DFT results

Within DFT (PBEsol), In₂SeCl₄ (I4/mmm) is found to have an energy of formation of -0.58 eV/atom.

Within DFT (PBEsol), intermetallic TiIn (Pmma) is found to have an energy of formation of -0.15 eV/atom.

Within r2SCAN+D4, sodium gold telluride (Na₃AuTe₂) (R3̄c) is found to have an energy of formation of -0.87 eV/atom.

ordered Ga₀.₅Al₀.₅P₀.₅Sb₀.₅ (Pmm2) was studied in r2SCAN meta-GGA, where its energy of formation equals -0.36 eV/atom.